crystal & symmetry & case & functional & electronic density of states near the Fermi level (within about 0.4 eV) [states/eV per atom] \\
\hline
trigonal PtSnSSe3 & P3m1 & neutral point defect Va_Sn, 24-atom cell & r²SCAN+D3(BJ) & 0.522 \\
LTO CuLa2O4 & - & - & vdW-DF2 & 0.147 \\